Si4O5N2 with an amorphous structure, reaction Si-N + HCl → Si-Cl + H-N of one molecule with one Si-N bond, one site selected as typical, initial bond length 1.71 Å, attacked Si linked to 1 O and 3 N, leaving-group N to 3 Si at 113° and 119° to the bond being broken
functional: PBE0-D3(BJ) on r2SCAN+rVV10 geometries
remark: a learned potential made the glass
calculated gap of the cell at Γ (before the molecule comes): 6.73 eV
calculated gap of the cell at Γ (with the molecule beside it, before it reacts): 6.71 eV

TiO2 with an amorphous structure, reaction Ti-O + HCl → Ti-Cl + H-O of one molecule with one Ti-O bond, for one representative 2.02 Å Ti–O bond, attacked Ti coordinated by 6 O, leaving O by 3 Ti, at 101° and 138° to the breaking bond
functional: r2SCAN+rVV10
remark: a learned potential made the glass
calculated gap of the cell at Γ (before the molecule comes): 3.00 eV

borophosphosilicate glass with a 3:2:14 molar ratio of boron to phosphorus to silicon (model composition Si28B6P4O75), reaction Si-O + HBr → Si-Br + H-O of one molecule with one Si-O bond, at one 1.62 Å bond selected for a low transition-state energy, attacked Si coordinated by 4 O, leaving O by 1 B and 1 Si, Si–O–B angle 123°
functional: PBE0-D3(BJ) on r2SCAN+rVV10 geometries
remark: the glass is a bond-switching model
calculated gap of the cell at Γ (before the molecule comes): 7.63 eV
calculated gap of the cell at Γ (with the molecule beside it, before it reacts): 7.34 eV
calculated gap of the cell at Γ (in the product): 6.71 eV

amorphous H12Si108 (a-Si:H, 10 at.% H), reaction Si-Si + H2S → Si-SH + H-Si of one molecule with one Si-Si bond, at one representative 2.36 Å bond, attacked Si coordinated to 4 Si, leaving Si coordinated to 4 Si at 88°, 102° and 111° to that bond
functional: PBE0-D3(BJ) on r2SCAN+rVV10 geometries
remark: a learned potential made the glass
calculated gap of the cell at Γ (before the molecule comes): 2.23 eV
calculated gap of the cell at Γ (with the molecule beside it, before it reacts): 2.32 eV
calculated gap of the cell at Γ (at the transition state): 2.13 eV
calculated gap of the cell at Γ (in the product): 1.60 eV